Calculated properties

Q: What does GGA-PBEsol give for BaSrAgBi (space group F-43m)?
A: The lowest optical phonon at the zone centre (negative if imaginary) is 51.29 cm⁻¹.

Q: What does GAM give for CuCd2AlTe4 (space group I-42m, No. 121)?
A: The lowest optical phonon at the zone centre (negative if imaginary) is 42.26 cm⁻¹.

Q: What does GGA-PBEsol give for In6AsN5 (space group P31m, No. 157)?
A: The lowest optical phonon at the zone centre (negative if imaginary) is 69.84 cm⁻¹.

Q: What does PET-OMat-S (machine-learned potential) give for PrPtPdAl (space group P63mc, No. 186)?
A: The lowest optical phonon at the zone centre (negative if imaginary) is 53.01 cm⁻¹.

Q: What does PET-OMat-S (machine-learned potential) give for NiCuZn2Se4 (space group I-42m, No. 121)?
A: The lowest optical phonon at the zone centre (negative if imaginary) is 67.83 cm⁻¹.

Task: estimate the GGA-PBEsol result for ordered Ba0.5Sr0.5ZrO3 (space group Pmm2, No. 25) (keeping the BaSrTi2O6 lattice).
Answer: lowest optical phonon at the zone centre (negative if imaginary) -40.56 cm⁻¹, mean electronic relative permittivity 4.844 and long-wavelength refractive index (mean over directions) 2.201

Task: estimate the GGA-PBEsol result for Cr3W6Re2 (space group C2/m, No. 12).
Answer: lowest optical phonon at the zone centre (negative if imaginary) 56.38 cm⁻¹

Q: What does r2SCAN+D3(BJ) give for C10H2I2O2S2 (space group P21/c, No. 14) (under 6 GPa pressure)?
A: The lowest optical phonon at the zone centre (negative if imaginary) is 13.10 cm⁻¹.

Q: What does GGA-PBEsol give for wurtzite aluminum antimonide?
A: The lowest optical phonon at the zone centre (negative if imaginary) is 44.18 cm⁻¹.

Task: estimate the AM05 result for AuAlSe2 (space group I-42d).
Answer: lowest optical phonon at the zone centre (negative if imaginary) -32.11 cm⁻¹

Task: estimate the GGA-PBEsol result for Zr3Bi2Sb (space group Cmcm, No. 63).
Answer: lowest optical phonon at the zone centre (negative if imaginary) 40.66 cm⁻¹

Q: What does SevenNet-0 (machine-learned potential) give for Cs4MgAs2 (space group R-3m, No. 166)?
A: The lowest optical phonon at the zone centre (negative if imaginary) is 27.20 cm⁻¹.